formula, space group, functional, result, measured
Ni3GeO5, C2/m, r2SCAN+U, largest atom-resolved magnetic moment 1.68 Bohr magnetons; J_s 0.00 T; magnetic energy difference ΔE = E_other − E_FM (lowest-energy other order) -71 meV per magnetic atom, -
TiV2O6, "C2/m, no. 12", r2SCAN+U, largest atom-resolved magnetic moment 0.75 Bohr magnetons; J_s 0.00 T; magnetic energy difference ΔE = E_other − E_FM (lowest-energy other order) -8 meV per magnetic atom, -
inverse Heusler Fe2CoGa, -, r2SCAN, largest atom-resolved magnetic moment 2.79 Bohr magnetons; J_s 1.59 T; absolute DOS spin polarization at E_F 51 %; magnetic energy difference ΔE = E_other − E_FM (lowest-energy other order) 104.4 meV per magnetic atom, "Fe2CoGa (L2_1, Fm-3m): saturation moment per atom = 1.27 μB"
ZrTi2Fe, "Cmcm, no. 63", r2SCAN, largest atom-resolved magnetic moment 1.41 Bohr magnetons; J_s 0.00 T; absolute DOS spin polarization at E_F 0.00 %; magnetic energy difference ΔE = E_other − E_FM (lowest-energy other order) -25 meV per magnetic atom, -